Computed values

Within transition-state theory on optB88-vdW//r²SCAN+rVV10, the reaction [C5H9O2]* + HfCl4 → Cl* + [C5H9O2]HfCl3 at a full inhibitor layer of pivalic acid (bound by tBuCOOH + OH* → C5H9O2* + H2O; 2.8 per nm²) on a-SiO<sub>2</sub> with an OH site density of 4.1 sites/nm² (surface cell area 1.45 nm², p = 10 Pa) (remark: not checked against measurements; a higher saddle may lie on the way; one patch of a glass that a learned potential made; the slab has a lower form; with estimated vibrations) is found to have a log10 of the rate constant of the reaction from the adsorbed state in s⁻¹ (250 °C) of 2.1.